Computed values

[r²SCAN] O-on-C substitutional center near the interface of SiO2 with the polar basal planes of 4H-SiC, 4H-SiC(000-1) C face against SiO2, interface 2, 3.6 Å into the 4H-SiC, 4 Si nearest neighbours (remark: one site in one model; the same calculation in HSE06 missed its lab check): +2/0 CTL referenced to the 4H-SiC VBM = 0.97 eV
[TASK] a C dangling bond (backed by three Si) with added Cl near the interface of Al2O3 on 4H-SiC(0001), 1.0 Å into the 4H-SiC from interface 2, the C face, (000-1), of 4H-SiC against Al2O3 (remark: one site in one model; a metastable level in HSE06; a lower structure may be missing; includes a wider rearrangement of the stack; involves a charge that breaks a bond of the interface's own; the carrier is trapped on other atoms nearby; the same calculation in HSE06 missed its lab check): 0/-2 CTL referenced to the 4H-SiC VBM = 0.37 eV, -1/-2 CTL referenced to the 4H-SiC VBM = 0.10 eV